Computed values

Task: estimate the WC result for layered perovskite Sr2MoO4 (I4/mmm) (+2.4% uniaxial strain along [110]).
Answer: density of states within about 0.2 eV of the Fermi level 0.386 states/eV per atom

Task: estimate the LAK result for NiAs-type MoN (P63/mmc, hexagonal) (-4.5% uniaxial strain parallel to [0001]).
Answer: density of states within about 0.2 eV of the Fermi level 0.440 states/eV per atom and mean Fermi velocity 7.035 10⁵ m/s

Q: What does MS2 give for GaSe (P63/mmc)?
A: The density of states within about 0.2 eV of the Fermi level is 0.295 states/eV per atom.

Q: What does DFT (PBE) give for PbSiGe2 (P2, monoclinic)?
A: The density of states within about 0.2 eV of the Fermi level is 0.489 states/eV per atom and the mean Fermi velocity is 8.717 10⁵ m/s.